Computed values

Within DFT (r2SCAN), orthorhombic N₂ScTi₂ (#71) is found to have a reflectance dip wavelength of 570 nm and a minimum reflectance of the dip of 42 %.
trigonal AgCaGa₂Zn₂ (#164) was studied in DFT (r2SCAN), where its reflectance dip wavelength equals 420 nm and its minimum reflectance of the dip equals 55 %.
tetragonal FeSi₃Y (#107) was studied in DFT (r2SCAN), where its reflectance dip wavelength equals 390 nm and its minimum reflectance of the dip equals 46 %.
Within DFT (r2SCAN), tetragonal AlPaTc₂ (#123) is found to have a reflectance dip wavelength of 610 nm and a minimum reflectance of the dip of 51 %.
cubic BiSbZr₆ (#200) was studied in DFT (r2SCAN), where its reflectance dip wavelength equals 410 nm and its minimum reflectance of the dip equals 42 %.
rhombohedral AlGaGeMg (#160) was studied in DFT (r2SCAN), where its reflectance dip wavelength equals 540 nm and its minimum reflectance of the dip equals 45 %.
Ti2NiCu (P4/mmm) was studied in DFT (r2SCAN), where its reflectance dip wavelength equals 600 nm and its minimum reflectance of the dip equals 37 %.
antiperovskite InNPr₃ was studied in r2SCAN+rVV10, where its reflectance dip wavelength equals 470 nm and its minimum reflectance of the dip equals 50 %.
Within r2SCAN+rVV10, rhombohedral Au₃SbTe (#160) is found to have a reflectance dip wavelength of 480 nm and a minimum reflectance of the dip of 42 %.
rock-salt AsLa was studied in r2SCAN+rVV10, where its reflectance dip wavelength equals 490 nm and its minimum reflectance of the dip equals 30 %.
orthorhombic GeIr₂Ni (#69) was studied in DFT (r2SCAN), where its reflectance dip wavelength equals 450 nm and its minimum reflectance of the dip equals 55 %.
Within DFT (r2SCAN), hexagonal PdPrSn (#189) is found to have a reflectance dip wavelength of 520 nm and a minimum reflectance of the dip of 46 %.
Within DFT (r2SCAN), rhombohedral BaInPdZn (#160) is found to have a reflectance dip wavelength of 420 nm and a minimum reflectance of the dip of 21 %.
Within DFT (r2SCAN), hexagonal Pd₄V₃ (#191) is found to have a reflectance dip wavelength of 480 nm and a minimum reflectance of the dip of 59 %.
Within DFT (r2SCAN), orthorhombic AuSn₃Sr₂ (#69) is found to have a reflectance dip wavelength of 430 nm and a minimum reflectance of the dip of 44 %.
orthorhombic Ag₅PS₄Te₂ (#38) was studied in DFT (r2SCAN), where its reflectance dip wavelength equals 500 nm and its minimum reflectance of the dip equals 28 %.
Within DFT (r2SCAN), CaCuIn2 (Cmcm) is found to have a reflectance dip wavelength of 660 nm and a minimum reflectance of the dip of 55 %.
Within DFT (r2SCAN), EuHg3 (P63/mmc) is found to have a reflectance dip wavelength of 610 nm and a minimum reflectance of the dip of 49 %.
Within DFT (r2SCAN), Ni3AlB (P63/mmc) is found to have a reflectance dip wavelength of 560 nm and a minimum reflectance of the dip of 33 %.
tetragonal Al₂CoFePt₂Ti₂ (#115) was studied in DFT (r2SCAN), where its reflectance dip wavelength equals 610 nm and its minimum reflectance of the dip equals 46 %.
hexagonal LaTe (#194) was studied in r2SCAN+rVV10, where its reflectance dip wavelength equals 550 nm and its minimum reflectance of the dip equals 19 %.
monoclinic MgNiSi₂ (#11) was studied in DFT (r2SCAN), where its reflectance dip wavelength equals 610 nm and its minimum reflectance of the dip equals 43 %.
cubic RhTiV₂ (#216) was studied in DFT (r2SCAN), where its reflectance dip wavelength equals 650 nm and its minimum reflectance of the dip equals 56 %.
Within DFT (r2SCAN), CaRhSb (Pnma) is found to have a reflectance dip wavelength of 550 nm and a minimum reflectance of the dip of 32 %.
Within DFT (r2SCAN), tetragonal RhRuSn₄ (#140) is found to have a reflectance dip wavelength of 520 nm and a minimum reflectance of the dip of 42 %.
Within DFT (r2SCAN), trigonal CeCu₂Si₂Y (#164) is found to have a reflectance dip wavelength of 410 nm and a minimum reflectance of the dip of 31 %.
Within DFT (r2SCAN), tetragonal Al₂O₆Sb (#136) is found to have a reflectance dip wavelength of 510 nm and a minimum reflectance of the dip of 4 %.
hexagonal InPd₂Sb (#187) was studied in DFT (r2SCAN), where its reflectance dip wavelength equals 650 nm and its minimum reflectance of the dip equals 52 %.
cubic AuGaPdTi (#216) was studied in DFT (r2SCAN), where its reflectance dip wavelength equals 630 nm and its minimum reflectance of the dip equals 41 %.
Within DFT (r2SCAN), orthorhombic Ge₂Pd₄Si₂Zr₃ (#71) is found to have a reflectance dip wavelength of 560 nm and a minimum reflectance of the dip of 47 %.
Ca2AgAu4Ge3 (P-4m2) was studied in DFT (r2SCAN), where its reflectance dip wavelength equals 740 nm and its minimum reflectance of the dip equals 54 %.
Within DFT (r2SCAN), orthorhombic MgPrRh (#62) is found to have a reflectance dip wavelength of 700 nm and a minimum reflectance of the dip of 52 %.